Ca2PdAu (space group Cmmm)
functional: DFT (r2SCAN)
bulk modulus K: 57 GPa

FeMnMo2V4 (space group Pmm2)
functional: DFT-PBEsol
bulk modulus K: 248 GPa